Simulation summary

formula  symmetry  system  functional  remark  result
baddeleyite-type HfO₂  -  complex formed by an aluminum-for-hafnium substitution and a lanthanum-for-hafnium substitution, charge -1, spin 1/2, about C1 symmetry, nucleus: Al with 6 O at 1.85 to 2.22 Å, part of the defect, 1.87 Å from the atom with the most spin  r²SCAN on HSE06 geometries  this charge is never the stable one  aluminum-27 nuclear quadrupole coupling eQV_zz/h -4.26 MHz; spin density integrated over the atom's Voronoi cell -0.004 electrons
wurtzite AlN  P6₃mc, No. 186  palladium-for-aluminum substitution, charge 0, spin 3/2, about C3v symmetry, nucleus: Al with 4 N at 1.89 to 1.91 Å, 4.98 Å from the atom with the most spin  r²SCAN on HSE06 geometries  -  aluminum-27 nuclear quadrupole coupling eQV_zz/h 2.41 MHz; spin density integrated over the atom's Voronoi cell 0.003 electrons
alpha-Al₂O₃  R3̄c, No. 167  rhenium-for-aluminum substitution, charge +1, spin 3/2, about C3 symmetry, nucleus: Al with 6 O at 1.85 to 1.97 Å, 3.3 Å from the atom with the most spin, mean of 3 alike  HSE06  -  aluminum-27 nuclear quadrupole coupling eQV_zz/h 1.78 MHz; asymmetry parameter η 0.07; spin density integrated over the atom's Voronoi cell 0.005 electrons; s-orbital spin population in the atom's PAW sphere 0.002 electrons; Np↑ − Np↓ in the atom's PAW sphere 0.002 electrons; d-projected spin magnetization within the atom's PAW sphere 0.001 electrons
cubic O₃Y₂  -  complex formed by an aluminum-for-yttrium substitution and an aluminum-for-yttrium substitution, charge +1, spin 1/2, on the Y site with 6 O at a mean 2.28 Å and the Y site with 6 O at a mean 2.28 Å, about C1 symmetry, nucleus: Al with 5 O at 1.85 to 1.97 Å, part of the defect, 1.97 Å from the atom with the most spin  r²SCAN on HSE06 geometries  a lower, rearranged state exists  aluminum-27 nuclear quadrupole coupling eQV_zz/h 2.90 MHz; spin density integrated over the atom's Voronoi cell -0.010 electrons